* Tl₃SbBr₆ [Fm3̄m]: DFT-r2SCAN reciprocal of the direction-averaged inverse hole effective mass 0.102 m_0
* TiVSi [P4/nmm]: DFT-r2SCAN ρ_calc 4.877 g cm⁻³, average nearest-neighbour interatomic distance 2.539 Å, a-axis lattice constant 3.529 Å, c-axis length 6.939 Å, mean Ti-site bond distance (CN = 5) 2.594 Å
* BaPtO3 [Cmcm]: MACE-MPA-0 (machine-learned potential) compression modulus 131 GPa
* ZrSi₃S₈ [P3̄m1]: HISS calculated electronic band gap 1.53 eV
* C₈H₁₈N₂Te₄ [C2/m]: rVV10 ΔHf 0.01 eV/atom
* InIrF₆ [R3̄]: MS2 CBM effective mass 1.40 m_0
* PrMgPO [R3̄m]: MACE-MPA-0 (machine-learned potential) ΔHf -2.01 eV/atom
* Cu9In2Ge [P4/mmm]: DFT-HSE06 calculated electronic band gap 0.00 eV
* AlB₂N₃ [Cm], under an applied pressure of 4.5 GPa: r2SCAN+rVV10 (remark: doubtful) reciprocal of the direction-averaged inverse hole effective mass 1.065 m_0
* Fe₃Ni [Immm], under an applied pressure of 2 GPa: DFT-r2SCAN density of states within about 0.2 eV of the Fermi energy 0.716 states/eV per atom, average vF 3.622 10⁵ m/s, spin polarization near the Fermi level -62.86 %, largest atomic spin magnetic moment 2.861 μ_B
* SrMnZnSb [P4/nmm]: HISS (remark: not the ground state; doubtful: it relaxed to a cell whose proportions differ from the given one's by over 8%) calculated electronic band gap 0.00 eV
* LiSb3O4Br2 [Amm2], +1% biaxial strain in the (100) plane: DFT-HSE06 a-axis lattice constant 5.317 Å, cell parameter along the b axis 5.390 Å, c-axis length 12.50 Å, ρ_calc 5.524 g cm⁻³, average nearest-neighbour interatomic distance 2.349 Å, smallest first-neighbour distance of bromine 3.245 Å